Computed values

Task: estimate the PBE result for manganese(II) selenide (MnSe) (R3̄m) (at 4 GPa).
Answer: total magnetic moment per atom 0.0 μ_B/atom

Q: What does revPBE give for manganese(II) sulfide (MnS) (Cmc2₁) (-2.25% uniaxial strain along [100])?
A: The total magnetic moment per atom is 0.0 μ_B/atom.

Q: What does TPSS give for NiRh2O4 (Fd-3m) (remark: not the ground state)?
A: The total magnetic moment per atom is 0.0 μ_B/atom.

Task: estimate the PBE+U result for Rb₃Ni₂ZnF₉ (P4/mmm).
Answer: total magnetic moment per atom 0.0 μ_B/atom

Q: What does PBEsol give for NbReS₄ (P3̄m1)?
A: The total magnetic moment per atom is 0.0 μ_B/atom.

Q: What does PBE give for Fe₇P₆As (Cmc2₁)?
A: The total magnetic moment per atom is 0.0 μ_B/atom.

Q: What does AM05 give for hexagonal tricobalt nitride?
A: The total magnetic moment per atom is 0.7 μ_B/atom.

Task: estimate the r2SCAN result for CrNiSe₂ (P3̄m1) (at 7.5 GPa).
Answer: total magnetic moment per atom 0.5 μ_B/atom